{"formula": "rhombohedral aluminum monotelluride (AlTe)", "sg": "R3m", "xc": "r²SCAN+D4", "calculated band gap E_g [eV]": 1.23}
{"formula": "Li5CuAl2", "sg": "R3m", "xc": "r²SCAN", "bulk modulus B_0 [GPa]": 38}
{"formula": "cubic tungsten (W)", "sg": "Im-3m", "xc": "r²SCAN", "ρ_calc [g/cc]": 19.11, "formation energy ΔE_cp relative to the most competing phases [meV/atom]": -3, "DOS(E_F) [per eV per atom]": 0.38, "measured": "density 19.3 g/cm³ (cubic)"}
{"formula": "rhombohedral ZrTi4N2", "sg": "R-3m", "xc": "r²SCAN+D4", "remark": "the magnetic order is undecided", "largest local moment [μ_B]": 0.21, "saturation magnetisation μ_0M_s [T]": 0.08, "magnitude of the spin polarization at the Fermi level [%]": 14, "E(lowest non-FM order) − E(FM) [meV per magnetic atom]": 0.0}
{"formula": "monoclinic LaNiTeO6", "sg": "C2", "xc": "r²SCAN", "ρ_calc [g/cc]": 5.92, "formation energy ΔE_cp relative to the most competing phases [meV/atom]": -38, "E_coh per atom [eV/atom]": 5.03}
{"formula": "L12 Ag3In", "xc": "phonons alone in r²SCAN, at 300 K", "electron mean free path λ at room temperature (r2SCAN) [nm]": 16.8}
{"formula": "scheelite-type samarium(III) arsenate", "xc": "r²SCAN", "κ_L along the highest-κ direction at room temperature (r2SCAN, BTE) [W/(m K)]": 9.89}
{"formula": "tetragonal BaAgO2", "sg": "P4/mmm", "case": "(101)-oriented surface", "xc": "r²SCAN", "E_vac − E_F [eV]": 4.31}
{"formula": "Mg2Ga", "sg": "P-62c", "xc": "r²SCAN", "shear modulus of elasticity [GPa]": 24, "E-modulus [GPa]": 62}
{"formula": "orthorhombic CuRuO4", "sg": "Cmmm", "case": "(111)-oriented surface", "xc": "r²SCAN", "E_vac − E_F [eV]": 6.33}
{"formula": "monoclinic Li4Sr3Si2N6", "sg": "C2/m", "xc": "MPB, on r²SCAN with the gap of HSE06", "min. pitch of two adjacent waveguides operating at 532 nm [nm]": 764}
{"formula": "orthorhombic MgAg2", "sg": "Cmcm", "xc": "r²SCAN", "ρ_calc [g/cc]": 7.53, "formation energy ΔE_cp relative to the most competing phases [meV/atom]": 12, "E_coh per atom [eV/atom]": 2.63, "DOS(E_F) [per eV per atom]": 0.30}
{"formula": "monoclinic Cu2In2Se3S", "sg": "C2", "case": "(30-1)-oriented surface", "xc": "r²SCAN+rVV10", "surface energy [J/m^2]": 0.62}
{"formula": "cubic AuIn", "sg": "Pm-3m", "xc": "r²SCAN", "magnetic moment [μ_B/atom]": 0.00}
{"formula": "Sr3P2", "sg": "I-42d", "xc": "r²SCAN+rVV10", "ρ_calc [g/cc]": 3.59, "formation energy ΔE_cp relative to the most competing phases [meV/atom]": -24, "E_coh per atom [eV/atom]": 3.86, "measured": "Sr3P2 (phase not stated): density 2.68 g/cm³"}
{"formula": "rhombohedral Ga7Te10", "sg": "R32", "xc": "r²SCAN", "magnetic moment [μ_B/atom]": 0.00}
{"formula": "triclinic Ba2Nb2O7", "sg": "P-1", "xc": "an optimally tuned hybrid (PBE-based, with a spin-orbit correction)", "offset of the lowest direct gap above the band gap, calculated with the optimally tuned hybrid [eV]": 0.04}
{"formula": "triclinic Zr5S7", "sg": "P-1", "xc": "r²SCAN", "width of the hyperbolic energy window [eV]": 0.00, "chroma in the L*a*b* color space": 46, "CIELAB lightness": 75, "redness (a*)": 3, "CIELAB yellow-blue coordinate b*": 46, "minimum plasma energy over polarizations [eV]": 1.17}
{"formula": "rhombohedral ZnAlSbTe", "sg": "R3m", "xc": "mBJ", "calculated mBJ band gap [eV]": 2.14}
{"formula": "trigonal SrMg2P2", "sg": "P-3m1", "xc": "derived from AMSET without the carriers' screening of phonons (r²SCAN's bands fitted to HSE06's, with spin-orbit coupling), and from the phonons' Boltzmann equation (r²SCAN)", "n-type zT_max at 600 K with κ_lat extrapolated from 300 K": 0.253}
{"formula": "orthorhombic CsAgCu2Cl4", "sg": "I222", "xc": "r²SCAN+rVV10", "E_f [eV/atom]": -1.04}
{"formula": "monoclinic Co3Ni7", "sg": "C2/m", "case": "(510)-oriented surface", "xc": "r²SCAN", "surface energy [J/m^2]": 2.18}
{"formula": "trigonal PbAs2O6", "sg": "P-31m", "xc": "r²SCAN, averaged at 300 K, over all directions", "direction-averaged hole mass [mₑ]": 0.65}
{"formula": "monoclinic Sr3Zn4Al2", "sg": "C2/m", "case": "(100)-oriented surface", "xc": "r²SCAN", "surface energy [J/m^2]": 0.64}
{"formula": "orthorhombic Er5Ni3Al3Ge4", "sg": "Pmmn", "xc": "r²SCAN", "E_f [eV/atom]": -0.85}
{"formula": "Bi3Se2S2", "sg": "C2/m", "xc": "r²SCAN+rVV10", "E_f [eV/atom]": -0.29}
{"formula": "monoclinic ZnSc2O4", "sg": "C2/m", "case": "(201)-oriented surface", "xc": "r²SCAN", "surface energy [J/m^2]": 0.81}
{"formula": "La2Al7", "sg": "P-3m1", "xc": "r²SCAN", "magnetic moment [μ_B/atom]": 0.00}
{"formula": "monoclinic PbNd2Si2Se8", "sg": "C2/c", "case": "(110)-oriented surface", "xc": "r²SCAN+rVV10", "surface energy [J/m^2]": 0.40}
{"formula": "tetragonal Cu2BeSnTe4", "sg": "I-4", "xc": "Boltzmann equation in r²SCAN", "proportion of κ_L due to wave-like phonon tunnelling at room temperature (Boltzmann equation, r2SCAN) [%]": 0.66, "ratio of κ_L in the most conductive direction to that in the least conductive at room temperature (Boltzmann transport, r²SCAN)": 1.13, "lattice contribution to the thermal conductivity along the least conducting axis at room temperature, calculated by solving the BTE with the r²SCAN functional [W/(m K)]": 7.74, "mean fractional phonon linewidth at room temperature from r²SCAN Boltzmann transport calculations [%]": 1.10, "Tr(κ_L)/3 at room temperature from DFT (r2SCAN) and the Boltzmann transport equation [W/(m K)]": 8.39}
{"formula": "orthorhombic BaTe2O6", "sg": "Cmcm", "xc": "HSE06, on the structure from r²SCAN+rVV10", "high-frequency dielectric constant (HSE06)": 4.00}
{"formula": "orthorhombic Cu2MgIn2S5", "sg": "C2221", "xc": "r²SCAN+rVV10", "magnetic moment [μ_B/atom]": 0.00}